DFT results

Task: estimate the HSE06 on r²SCAN geometries result for an O atom (bonded to 1 In and 3 Zn; 2.92 Å from the defect) at an O vacancy holding two H (charge +2; as one H on metal and a hydroxyl; the missing O was bonded to 1 In and 2 Zn; nearest metals Zn at 1.9 Å, In at 2.2 Å, Zn at 2.4 Å, In at 3.1 Å and Zn at 3.6 Å) in amorphous indium gallium zinc oxide with an atomic ratio of In:Ga:Zn = 2:1:3 (remark: such values missed their lab check; a learned potential made the glass).
Answer: quadrupole coupling C_Q of ¹⁷O 1.64 MHz

Task: estimate the PBE0-D3(BJ)//ωB97X-D3(BJ) result for Mo(O)H⁻ formation by electron attachment to gas-phase Mo(O)H₂ with loss of a neutral hydrogen atom (remark: not checked against measurements; a ground state's spin is unsure).
Answer: thermochemical threshold energy at 0 K 1.63 eV

Q: What does LAK on r²SCAN geometries give for an O atom (bonded to 2 In, 1 Ga and 1 Zn; 3.93 Å from the defect) at interstitial H (charge -1; as H on metal; nearest metals In at 1.9 Å, In at 1.9 Å, Zn at 2.9 Å, Ga at 3.1 Å and Zn at 3.7 Å) in amorphous InGaZnO₄ generated with a cooling rate of 270 K/ps (remark: such values missed their lab check; a learned potential made the glass; usually not the lowest form at this charge; the sign means little, as η is near 1)?
A: The quadrupole coupling C_Q of ¹⁷O is -2.82 MHz.

Task: estimate the a collision-limit estimate on ωB97M(2)//PBE0-D3(BJ) with Lindemann falloff result for the gas-phase reaction Al(CH2CHCH2)(N(CH3)2)2 → Al(N(CH3)2)2 + CH2CHCH2 (remark: not checked against measurements).
Answer: log10 of an upper bound on the rate constant in s⁻¹ (300 °C, in 100 Pa of N2) -7.3

Task: estimate the RPBE on r²SCAN+rVV10 geometries result for a wurtzite-phase Ga₀.₆₇Sc₀.₃₃N (0001) layer between two grounded N-terminated MoN (0001) contacts (8 cation planes thick, ordered alloy with zigzag chains of the rarer cation, NiAs-type MoN strained to fit the film, abrupt single-domain model) (remark: not checked against measurements; an electrode reconstructed).
Answer: out-of-plane electric field in the film (negative if it opposes the polarization) -1.2 MV/cm

Q: What does optB88-vdW//r²SCAN+rVV10 give for the reaction OH* + BuPO3H2 → O2P(OH)Bu* + H2O (BuPO3H2 = butylphosphonic acid) on methylated amorphous SiO2 (a model of SiOCH), with 2.8 Si-CH3 and 1.4 OH per nm² (1.45 nm² cell) (remark: r2SCAN+rVV10 missed its lab check on barriers; one patch of a glass that a learned potential made; the slab may have a lower form)?
A: The activation barrier (from the adsorbed state) is 0.85 eV and the transition-state energy (relative to the separated reactants) is -0.57 eV.

Task: estimate the r²SCAN result for diffusion of the Al vacancy along the Σ5 (210)[001] symmetric tilt grain boundary in CsCl-type NiAl (remark: not checked against measurements).
Answer: migration barrier (along [001]) 0.87 eV, migration barrier (along [1-20]) 1.71 eV, migration barrier in the easiest direction minus the bulk's -1.12 eV and migration barrier in the easiest direction minus the bulk's, plus the segregation energy -1.48 eV

Q: What does rev-vdW-DF2 give for SiHI on Si-terminated NiSi₂(111) (remark: some starts fell apart, so it may be short-lived)?
A: The net Bader charge on the adsorbate is 0.07 e, the work function change on adsorption (one adsorbate per 1.15 nm²) is 0.02 eV and the highest harmonic wavenumber of the adsorbate is 2080 cm-1.

Task: estimate the optB86b-vdW on r²SCAN geometries result for vacancy-mediated Zn diffusion in hexagonal TaSi₂ (space group P6₂22, hexagonal) (on Si's site, paired with a vacancy of Si) (remark: the same calculation in r2SCAN missed its lab check).
Answer: activation energy of diffusion at a fixed vacancy concentration 0.79 eV

Q: What does GGA-PBEsol give for a 3-atom W nanocluster on a single-layer 1T-SnS₂ nanosheet (lowest form found, including any reaction with the surface) (remark: the same calculation in r2SCAN+rVV10 missed its lab check; it reacts with the surface, and a lower structure may well be missing)?
A: The binding energy per atom against isolated adatoms (positive if bound) is 0.73 eV, the energy per atom relative to the bulk metal is 0.83 eV and the binding energy per atom against free atoms (positive if bound) is 8.31 eV.

Q: What does RPBE give for a Si self-interstitial in hexagonal Ti₅Si₃ (space group P6₃/mcm, hexagonal) (remark: not checked against measurements; uses lower magnetic states in which it wasn't relaxed)?
A: The effective formation energy (stoichiometric crystal at 300 °C) is 1.46 eV.

Q: What does r²SCAN ΔSCF on r²SCAN+rVV10 geometries give for a Cl atom (bonded to Ti of the surface) of the adsorbed product of the step SiMe3Cl → SiMe3* + Cl* on clean TiN(100) surface (coverage 0.86 per nm²) (remark: not checked against measurements; the product may have lower forms)?
A: The core-level Cl 2p3/2 binding-energy shift (relative to Cl bonded to Si in gaseous SiMe3Cl, after adding the adsorbate-free surface's work function) is -4.37 eV, the initial-state part of the Cl 2p3/2 shift (relative to Cl bonded to Si in gaseous SiMe3Cl, after adding the adsorbate-free surface's work function) is -1.94 eV and the final-state (screening) part of the Cl 2p3/2 shift (relative to Cl bonded to Si in gaseous SiMe3Cl, after adding the adsorbate-free surface's work function) is -2.43 eV.